Simulation summary

r2SCAN ΔSCF on r2SCAN+rVV10 geometries run on bare RuAl(110), surface Ru atom (bonded to 6 Al and 4 Ru, and to O of the adsorbate; 0.1 Å above the adsorbate-free surface's top heavy atom) beside intact adsorbed SiMe3(OH), coverage 1.00 per nm² (remark: its lab check passed, but had no case like this) finished: E_B(Ru 3d5/2) − E_B(substrate Ru 3d5/2) = 0.12 eV, initial-state component of the Ru 3d5/2 binding energy shift with respect to the substrate line = 0.26 eV, final-state contribution to the Ru 3d5/2 core-level shift relative to the substrate peak = -0.14 eV
HSE06 hybrid DFT run on an O vacancy in amorphous In-Ga-Zn oxide (In:Ga:Zn = 2:1:1), mean over 4 sites with 2 In + 1 Ga around the O site, Fermi level at the conduction band minimum, against ½O2 (remark: a learned potential made the glass; not checked against measurements) finished: defect formation energy, q = +2 = 3.45 eV
B3LYP-D4/C-PCM with no outer waters run on uncharged aqueous species [MoO2(C2H3O3)(OH)(H2O)], distorted octahedral, singlet, ligand bound by 1 alcohol OH and 1 carboxyl O, protonated at coordinated alcohol O; ligand, in any protonation state: glycolate finished: highest harmonic vibrational frequency = 3825 1/cm
r2SCAN+rVV10 run on wurtzite Al0.67Sc0.33N containing 8.33 at.% yttrium relative to total cations, (0001) layer biaxially strained by +1%, one Al28Sc16Y4N48 quasirandom cell, no configurational averaging (remark: not checked against measurements) finished: lattice constant a = 3.360 angstrom, cell parameter c = 4.951 angstrom
harmonic transition-state theory on optB88-vdW//rev-vdW-DF2 run on the reaction Co(tmeda)* → Co* + tmeda* on Co/Si-terminated CoSi(100), tmeda: tetramethylethylenediamine (remark: the same calculation in rev-vdW-DF2 missed its lab check on barriers; DFT didn't follow the whole path) finished: log10(k_1/s⁻¹), forward step, T = 200 °C = -1.1, log10(k_1/s⁻¹), forward step, T = 300 °C = 1.3, log10(k_1/s⁻¹), forward step, T = 400 °C = 2.9, log10 of the reverse rate constant in s⁻¹ at 300 °C, per site at unit coverages = 4.8
r2SCAN + a Boltzmann size-effect model run on epsilon-NiIn in P6/mmm, no. 191, monocrystalline with (11-20) top facet, current flow in the plane of that facet and normal to [0001], zero surface specularity (remark: not checked against measurements; its bulk resistivity comes from a calculation that missed its lab check) finished: 295 K resistivity of a square nanowire, 5 nm × 5 nm cross-section = 108 μΩ cm, 295 K resistivity of a square nanowire, 10 nm × 10 nm cross-section = 67.0 μΩ cm, 295 K resistivity of a square nanowire, 20 nm × 20 nm cross-section = 45.5 μΩ cm
HSE06 hybrid DFT run on silicon-I, platinum at an interstitial site, charge +1, spin 1/2, about C2h symmetry, nucleus: Pt with 6 Si at 2.38 to 2.43 Å, part of the defect, 2.38 Å from the atom with the most spin (remark: transition-metal guests' couplings missed their lab check; probably depends on the cell's size; much of the isotropic part may be the PAW potential's error; the orbital term is left out, and may be large) finished: ¹⁹⁵Pt isotropic hyperfine constant = -347 MHz
transition-state theory on PBEsol with r2SCAN+rVV10's prefactor run on a single Rh adatom on W(110) (remark: the same calculation in r2SCAN+rVV10 missed its lab check on barriers) finished: surface-diffusion hop rate per path, lowest-barrier direction, 25 °C = 0.23 s⁻¹, surface-diffusion hop rate per path, lowest-barrier direction, 100 °C = 87 s⁻¹, surface-diffusion hop rate per path, lowest-barrier direction, 250 °C = 76000 s⁻¹, surface-diffusion hop rate per path, lowest-barrier direction, 400 °C = 3.2e+06 s⁻¹
r2SCAN meta-GGA run on copper in Fm-3m, no. 225, pair of substitutional Al and P atoms on the Cu sublattice, supercell of 108 sites, pair distance 3.65 Å, ideal sites 3.57 Å apart, 4 shared host neighbours (remark: this method missed its lab check on indium's pairs in Cu and Ag; may not be converged with the k-mesh) finished: binding energy (positive for attraction) = -0.036 eV
DFT (PBEsol) run on wurtzite AlN containing 4.17 at.% scandium relative to total cations, zero stress, single Al46Sc2N48 SQS, monodomain state finished: elastic tensor component C11 = 364 GPa, elastic tensor component C12 = 137 GPa, elastic tensor component C13 = 112 GPa, elastic tensor component C33 = 329 GPa, elastic tensor component C44 = 108 GPa
r2SCAN meta-GGA run on bcc W(001) / 4 atomic planes of rock-salt TiN(001) / bcc W(001) junction, stacking listed from the bottom, up to 2.9% strain, close-packed rows aligned (remark: an idealized interface) finished: lower W/TiN interfacial interlayer spacing = 1.98 angstrom, minimum W–N separation across the lower W/TiN interface = 2.04 angstrom, minimum W–Ti separation across the lower W/TiN interface = 2.91 angstrom
r2SCAN-D4//ωB97X-D3(BJ) run on gaseous TaCl3(NMe2)⁻, singlet, anion of: trichloro(dimethylamido)tantalum (remark: a ground state's spin is unsure) finished: singlet–triplet splitting ΔE_ST (triplet minus singlet, no ZPE) = 0.10 eV
rev-vdW-DF2 run on RuO2 adsorbed on Ru(10-11) finished: adsorption-induced change in zero-point energy = 0.05 eV, adsorbate net charge from Bader charge analysis = -1.23 e, ΔΦ_ads at an area of 0.93 nm² per adsorbate = -0.08 eV, highest harmonic wavenumber of the adsorbate = 568 1/cm
r2SCAN ΔSCF on r2SCAN+rVV10 geometries run on hydroxylated α-cristobalite SiO2(101) (single silanols, 4.9 OH/nm²), C atom (in C6H14NSi; bonded to 2 H and 2 C; one of 2 alike) of the adsorbed product of the step O-H* + SiMe3(NC4H8) → O-SiMe2(NC4H8)* + CH4, 0.61 nm⁻² coverage (remark: not checked against measurements; the product may have lower forms) finished: core-level C 1s binding-energy shift (relative to C bonded to 2 H and 2 C in gaseous SiMe3(NC4H8)) = 0.00 eV, initial-state part of the C 1s shift (relative to C bonded to 2 H and 2 C in gaseous SiMe3(NC4H8)) = 0.62 eV, final-state (screening) part of the C 1s shift (relative to C bonded to 2 H and 2 C in gaseous SiMe3(NC4H8)) = -0.62 eV
transition-state theory on r2SCAN+rVV10 run on fluorosilicate glass (SiOF) with 7% F (modelled as Si36F8O68), reaction Si-F + NH3 → Si-NH2 + HF of one molecule with one Si-F bond, at one 1.58 Å bond picked for a low product, with the attacked Si bonded to 1 F and 3 O, and the leaving F to 1 Si (remark: not checked against measurements; the glass is a bond-switching model; may be several orders of magnitude too high; no tunnelling or back reaction) finished: log10 rate coefficient (s⁻¹, molecule already at the bond, 25 °C) = -2.0, log10 of the number of reactions per bond per second at 25 °C when equilibrated with the gas at 1 bar = -6.3
r2SCAN+rVV10//rev-vdW-DF2 run on Al(N(CH3)2)Cp adsorbed on Al/Sc-terminated Al3Sc(111) (remark: the same calculation in rev-vdW-DF2 missed its lab check) finished: ΔE_form (ref. Al(s), CH4(g), NH3(g), H2(g)) = 6.75 eV